GaBr (Cmcm); r2SCAN+D4; volume 26.8 Å³ per atom
Mg5HgSi (P4/mmm); r2SCAN, from the optical spectrum; plasma energy of the free electrons 4.64 eV
DyBi2O4Cl (P4/mmm), gap: G0W0, wavelength: 193, period: 100, width: 30, height: 150; r2SCAN with the gap of G₀W₀@r2SCAN, with independent particles; film's refractive index n at 193 nm 2.95; film's extinction coefficient k at 193 nm 1.04
Cu2Ti3Nb2O12 (P21/c); DFT-HSE06; volume 12.1 Å³ per atom
Na2Mg3F8 (C2/m), (100) surface plane; r2SCAN+rVV10; ionization energy 7.16 eV
ZrSnSe3 (R-3); r2SCAN+rVV10, without spin-orbit coupling, over all directions; electron effective mass 0.68 electron masses
La4Sn3 (I-43d), (310) surface plane; DFT-r2SCAN; surface energy 0.95 J/m²
Sc2Cd2O (P-3m1), (0001) surface plane; r2SCAN+rVV10; surface energy 1.07 J/m²
TiNb3O6 (R-3); DFT-HSE06; calculated band gap 1.37 eV
CuMgS2 (R3m), (0001) surface; DFT-r2SCAN; surface energy 0.55 J/m²
Zr2Zn (I4/mmm); DFT-PBEsol; density 6.97 g/cm³; energy above competing phases 27 meV/atom; states at Fermi level 1.17 per eV per atom
SrLaFe9Pt3InSb36 (P3), (11-20) surface plane, non-spin-polarized; DFT-r2SCAN (remark: may be polar); surface energy 0.98 J/m²
CuGa2AsS2 (I-4m2); DFT-HSE06; calculated least direct gap 1.14 eV; calculated band gap with spin-orbit coupling 1.12 eV; density 4.67 g/cm³; energy above competing phases 40 meV/atom
PbGeTe2 (R3m); r2SCAN+rVV10; magnetic moment 0.00 μB per atom
CrGeAsO6 (P42nm); r2SCAN+U; shear modulus 141 GPa; Young's modulus 354 GPa
spinel Mg2GeO4, temperature: 300, grain: 20; DFT-r2SCAN; lattice thermal conductivity in its best direction at 300 K by the Boltzmann equation in r2SCAN 33.72 W/(m K); mean lattice thermal conductivity with one isotope of each element at 300 K by the Boltzmann equation in r2SCAN 35.34 W/(m K); share of the heat-carrying phonons' scattering that is by four-phonon collisions at 300 K by the Boltzmann equation in r2SCAN 2.5 %; free path beyond which half of the heat is carried at 300 K by the Boltzmann equation in r2SCAN 116.3 nm; lattice thermal conductivity along a at 300 K by the Boltzmann equation in r2SCAN 33.72 W/(m K); lattice thermal conductivity along b at 300 K by the Boltzmann equation in r2SCAN 33.72 W/(m K)
Ti2MoC3 (Immm); DFT-r2SCAN; magnetic moment 0.00 μB per atom
Cs2CdGeTe4 (Pca21); r2SCAN+rVV10; formation energy -0.73 eV per atom
BeAsP (P41212); DFT-HSE06; magnetic moment 0.00 μB per atom
CdAu2SnS4 (Pmma); DFT-HSE06; calculated least direct gap 0.92 eV
Ca4SnTe5 (I4/m); r2SCAN+rVV10; shear modulus 26 GPa; Young's modulus 66 GPa
GeMo4Se8 (F-43m), (311) surface plane; r2SCAN+rVV10; surface energy 0.79 J/m²
Mg2CdZnTe4 (Cm); DFT-HSE06; calculated band gap 2.25 eV
Li5Ni4AlTi2O12 (C2); DFT-r2SCAN; density 4.72 g/cm³; energy above competing phases 30 meV/atom; cohesive energy 5.35 eV/atom
Hf2Ru3Sb2 (R3m); optB86b-vdW; density 11.85 g/cm³; energy above competing phases -23 meV/atom
Mn2PN3 (Cmc21); DFT-r2SCAN; largest atomic moment 3.78 μB; magnetisation 0.00 T; lead of parallel spins over the best other order -314.5 meV per magnetic atom
Ga13O6Se9 (C2); DFT-r2SCAN; bulk modulus 30 GPa
PdS (P42/mmc); r2SCAN+rVV10; density 6.18 g/cm³; energy above competing phases 25 meV/atom; cohesive energy 4.21 eV/atom; vs measured: PdS (P42/m): cohesive energy = 724 kJ/mol (heats of formation); PdS (tetragonal, P42/m): density = 6.6 g/cm³ (298.15 K)
KLiMgSiS4 (Pca21); r2SCAN+rVV10; formation energy -1.34 eV per atom
CoTe (P63/mmc), (11-22) surface plane; DFT-r2SCAN; surface energy 0.62 J/m²
BaGeSi (P3m1); DFT-r2SCAN; volume 31.0 Å³ per atom
Bi2Se2S (P-3m1); DFT-r2SCAN; bulk modulus 23 GPa